formula  space group  theory  mixing energy relative to Mg3Cd2Zn3S8 and Mg3Cd2Be3S8 in the Cmm2 structure [meV/atom]
monoclinic Mg3Cd2Be2ZnS8  P2  DFT-PBEsol  -7.172